Formula & Symmetry & System & Method & Remark & Highest-frequency Γ mode without LO–TO splitting [cm^-1] \\
\hline
orthorhombic PdAg5 & Cmmm & +2.4% biaxial strain parallel to (100), zero out-of-plane strain & DFT (PBEsol) & without LO-TO splitting & 163 \\
monoclinic trilithium tantalate & C2/m & +2% biaxial strain parallel to (001), zero out-of-plane strain & r2SCAN meta-GGA & without LO-TO splitting & 749 \\
rhombohedral YScIn2N4 & R-3m & - & DFT (PBEsol) & without LO-TO splitting & 579 \\
monoclinic Ba2MgB2O6 & C2/m & - & DFT (PBEsol) & without LO-TO splitting & 1220 \\
tetragonal MoNiGa & I4mm & at the lattice parameters of TaNiGa & DFT (PBEsol) & without LO-TO splitting & 221 \\
tetragonal Li6S2Se & I4/mmm & - & PET-OMAD-S+D3(BJ) (machine-learned potential) & without LO-TO splitting & 501 \\
orthorhombic ordered BeSe0.75S0.25 & Amm2 & - & r2SCAN meta-GGA & without LO-TO splitting & 579 \\
Cd6Te5Se & Cm & +2.25% biaxial strain in the (010) plane & bond-order (force field) & without LO-TO splitting & 195 \\
Ag5Al & P4/mmm & -1.5% uniaxial strain along [100] & DFT (PBEsol) & without LO-TO splitting & 253 \\
tetragonal Pb6HgTe7 & I4/mmm & - & MACE-MPA-0 (machine-learned potential) & without LO-TO splitting & 115 \\
YCrO3 & R-3c & - & DFT (PBEsol) & not the ground state; without LO-TO splitting & 704 \\
rhombohedral MgLuCu3Ag & R3m & at the lattice parameters of MgScCu3Ag & r2SCAN meta-GGA & without LO-TO splitting & 290 \\
tetragonal bismuth oxyselenide & I4/mmm & - & r2SCAN meta-GGA & without LO-TO splitting & 435 \\
rhombohedral Ta4W & R-3m & uniaxially strained by -4.5% along [11-20], zero transverse strain & HSE06 hybrid DFT & without LO-TO splitting & 193 \\
tetragonal RhCu2In & P4/mmm & under uniaxial strain of +1.2% in the [001] direction & r2SCAN meta-GGA & without LO-TO splitting & 226 \\
orthorhombic Hf3NbC4 & Pmmm & - & DFT (PBEsol) & without LO-TO splitting & 680 \\
monoclinic ordered AuInS1.5Se0.5 & C2 & - & r2SCAN meta-GGA & without LO-TO splitting & 341 \\
In3Ga2P2As3 & R3m & - & MACE-MPA-0 (machine-learned potential) & without LO-TO splitting & 335 \\
hexagonal Ir3Pd3Ge2Si & P-6 & - & DFT (PBEsol) & without LO-TO splitting & 388 \\
orthorhombic vanadium monoboride & Pnma & - & r2SCAN meta-GGA & without LO-TO splitting & 795 \\
orthorhombic Hf3Se & Cmcm & - & DFT (PBEsol) & without LO-TO splitting & 214 \\
Ti2AlN & P63/mmc & +0.5% biaxial strain in the (0001) plane & CHGNet 0.3.0 (machine-learned potential) & without LO-TO splitting & 465 \\
tetragonal TaRu2Al3 & P4mm & - & DFT (PBEsol) & without LO-TO splitting & 423 \\
monoclinic Fe2O5 & C2/m & - & PET-OMat-S (machine-learned potential) & not the ground state; without LO-TO splitting & 578 \\